First-principles data

gaseous SeMeBr, name: bromo(methyl)selenium by B2GP-PLYP-D3(BJ)//ωB97X-D3(BJ) (remark: not checked against measurements; spin-contaminated) → E(neutral) − E(anion) at the anion's equilibrium geometry 2.93 eV
diamond cubic Si, substitutional Ca dopant (CaSi), μ_i = μ_i(pure element) for every species by r2SCAN with HSE06 band edges (remark: not converged with the cell's size; not checked against measurements) → formation energy (E_F = E_g/2) 3.08 eV, ground-state defect charge for E_F − E_V = E_g/2 0.00 e